Computed values

compound & space group & case & theory & remark & result \\
\hline
ferroelectric orthorhombic hafnia & - & (O$_{\mathrm{i}}$ + H$_{\mathrm{i}}$) complex, q = 0, S = 1/2, approximately C1 symmetry & DFT-HSE06 & this charge is never the stable one; the electron may be partly the host's own & total spin-up minus spin-down population of the H atoms 0.00 electrons; total spin-up minus spin-down population of the Hf atoms -0.03 electrons; total spin-up minus spin-down population of the O atoms 1.02 electrons \\
quartz (silicon dioxide) & P3$_{2}$21 & (H$_{\mathrm{i}}$ + P$_{\mathrm{Si}}$) complex, q = +1, S = 1/2, approximately C1 symmetry & r2SCAN on HSE06 geometries & this charge is never the stable one & total spin-up minus spin-down population of the H atoms 0.00 electrons; total spin-up minus spin-down population of the O atoms 0.40 electrons; total spin-up minus spin-down population of the P atoms 0.60 electrons; total spin-up minus spin-down population of the Si atoms 0.01 electrons \\